DFT results

Calculations on Al on C's site in C in Fd-3m (charge +1, 2 unpaired electrons, no free-carrier scattering, 1e20 defects/cm³) with r2SCAN + T-matrix and Boltzmann transport (remark: this method missed its lab check on dopants that give free carriers; leaves out scattering by the defect's spin or reorientation; rough, as its spin state depends on the k-points; sensitive to a small gap between the defect's levels) yield a lattice thermal conductivity suppression (1 − κL/κL,0) at 300 K of 73 % and a thermal resistivity increment ΔW (300 K) of 1.2 m K/kW.
With HSE06 (partly with r2SCAN force constants) + T-matrix and Boltzmann transport, we obtain for a Mn dopant on an In site (MnIn) in zinc-blende indium phosphide in F-43m (charge state -1, 5 unpaired electrons, free-carrier scattering neglected, defect concentration 1 × 10²⁰ cm⁻³) (remark: the same calculation in r2SCAN missed its lab check on dopants that give free carriers; the defect's scattering is probably a little low; leaves out scattering by the defect's spin or reorientation; the change in the bonds probably reaches beyond the atoms calculated) a lattice thermal conductivity suppression (1 − κL/κL,0) at 300 K of 44 % and a thermal resistivity increment ΔW (300 K) of 11 m K/kW.
With HSE06 (partly with r2SCAN force constants) + T-matrix and Boltzmann transport, we obtain for interstitial H in α-Al2O3 in R-3c (charge +1, no free-carrier scattering, 1e20 defects/cm³, averaged over directions) (remark: the same calculation in r2SCAN missed its lab check on dopants that give free carriers; the defect's scattering is probably a little low) a lattice thermal conductivity suppression (1 − κL/κL,0) at 300 K of 7.7 % and a thermal resistivity increment ΔW (300 K) of 2.2 m K/kW.
Calculations on a H dopant on an As site (HAs) in zinc-blende gallium arsenide (uncharged, H shifted off its lattice site, akin to an interstitial next to a vacancy, 1E20 defects per cm³) with r2SCAN + T-matrix and Boltzmann transport (remark: this method missed its lab check; rough, as an atom is too loosely held to be harmonic) yield a lattice thermal conductivity suppression (1 − κL/κL,0) at 300 K of 71 % and a thermal resistivity increment ΔW (300 K) of 57 m K/kW.